Compound; Symmetry; System; Method; Energy of formation [eV]
V2MnSe3; P63/mcm, #193; neutral vacant Mn site, Mn-rich; DFT-r2SCAN; 1.3
V3Ta7O20; Cmmm, #65; neutral vacant O site, O-rich; DFT-r2SCAN; 5.8
SnFe6Rb6Si17O48; P1, #1; neutral vacant O site, O-rich; r²SCAN+U; 2.5
ordered Ta0.75Nb0.25O5As; P21, #4; neutral vacant O site, O-rich; DFT-r2SCAN; 2.1
VBeLiO4; I-4, #82; neutral vacant O site, O-rich; DFT-r2SCAN; 5.8
BiAu2Th5; I4/mcm, #140; neutral vacant Bi site, Bi-rich; r²SCAN+rVV10; 3.2
RuNb3; P4/mmm, #123; neutral vacant Nb site, Nb-rich; DFT-r2SCAN; 2.1
NbTaC; P-3m1, #164; neutral vacant C site, C-rich; DFT-r2SCAN; 3.4
IrNiMg; Imma, #74; neutral vacant Mg site, Mg-rich; DFT-PBEsol; 2.8
Ta2Zr7N9; Fm-3m, #225; neutral vacant N site, N-rich; DFT-r2SCAN; 0.1
Th2PtN2; P-3m1, #164; neutral vacant N site, N-rich; DFT-r2SCAN; 1.9
K2Cu2ThS4; C2/m; neutral S vacancy, S-rich; DFT-r2SCAN; 3.8